DFT results

formula; space group; method; result
Ba2 I1 Na1 O6; Fm3̄m; r2SCAN meta-GGA; "density 5.95 g/cm³; energy above competing phases -80 meV/atom; cohesive energy 4.35 eV/atom"
Ba2 F12 Rb2 V3; P3̄; r2SCAN+rVV10; "density 4.94 g/cm³; cohesive energy 5.10 eV/atom"
zinc-blende MnSe; F-43m; r2SCAN+rVV10; "shear modulus 14 GPa; Young's modulus 39 GPa"
F6 Fe1 Na1 Pd1; R3; r2SCAN+U; formation energy -2.26 eV/atom